Simulation summary

Task: estimate the r²SCAN molecular dynamics result for the recoil ejection of Al from the surface of bare AlN(10-10) (kick 50° from the outward normal at a random open azimuth to the Al atom, which has 3 Al-N bonds to the surface and lies 0.21 Å below the highest atom, 0.93 nm² cell at 0 K, one trajectory after a recoil of 22.91 eV).
Answer: atomic-sphere magnetic moment of the Al at t = 58.77 fs 0.00 μ_B, atomic-sphere magnetic moment of the Al at t = 75.92 fs 0.05 μ_B and atomic-sphere magnetic moment of the Al at t = 96.04 fs 0.08 μ_B

Task: estimate the r²SCAN molecular dynamics result for the recoil ejection of Al from the surface of initially adsorbate-free Al(110) slab with O added at an areal density of 6.7 nm⁻² (kick along the outward normal to Al, 7 Al-Al and 4 Al-O bonds to the surface, 1.75 Å below the highest atom, 0.90 nm² cell at 0 K, one trajectory at 8.683 eV recoil).
Answer: atomic-sphere magnetic moment of the Al at t = 6.97 fs 0.00 μ_B, atomic-sphere magnetic moment of the Al at t = 14.47 fs 0.20 μ_B, atomic-sphere magnetic moment of the Al at t = 21.32 fs 0.13 μ_B, atomic-sphere magnetic moment of the Al at t = 30.89 fs 0.00 μ_B, atomic-sphere magnetic moment of the Al at t = 41.97 fs 0.00 μ_B and atomic-sphere magnetic moment of the Al at t = 52.51 fs 0.00 μ_B